Simulation summary

[LDA] rhombohedral ordered W0.5Mo0.5 in R-3m, no. 166: volume = 15.6 Å³ per atom
[GFN1-xTB (tight binding)] trigonal In3P2As in P3m1, no. 156: volume = 27.0 Å³ per atom